Calculated properties

With PBE, we obtain for a (010)-oriented Na2PtO2 surface [Immm, orthorhombic] (7.0 Å thick) an E_vac − EF of 3.1 eV. Calculations on a (110)-oriented rock-salt tin arsenide surface [Fm-3m, cubic] (6.1 Å thick) with PBEsol yield an E_vac − EF of 4.6 eV. With PBE+D3(BJ), we obtain for a 2D slab of nickel(II) telluride (NiTe) [R-3m, rhombohedral] (layer count 1) an E_vac − EF of 4.6 eV. Calculations on Ga_Sn (next to 6 Se) in a sheet of Sn2Se3S (on 1 of 12 sublattice sites) with r2SCAN yield an E_vac − EF of 6.4 eV.